Q: What does r2SCAN+rVV10 give for the band of the bend of OH bonded to Si (mixed with the Si-O stretch of OH bonded to Si; the 2nd highest in wavenumber of 3 such; one mode per cell) at the reacting site before the step O-H* + O-Hf(OH)3* → (O)2Hf(OH)2* + H2O (earlier: HfCl4 binds at O-H and loses Cl as HCl, then H2O replaces the grafted group's Cl with OH, releasing HCl (three times)) on amorphous SiO2 surface carrying 4.1 × 10¹⁴ OH/cm² (1.5 nm² cell) (remark: one small patch, and a learned potential made the glass)?
A: The share of the named motion in the band is 45 %.